DFT results

| crystal | method | net Bader charge on the adsorbate [e] | work function change on adsorption (one adsorbate per 1.62 nm²) [eV] | highest harmonic wavenumber of the adsorbate [cm-1] |
|---|---|---|---|---|
| SiIN(C(CH3)(NCH(CH3)2))(CH(CH3)2)(ads) on CoSi2(110) with Co/Si surface termination | rev-vdW-DF2 | -0.25 | -1.07 | 3127 |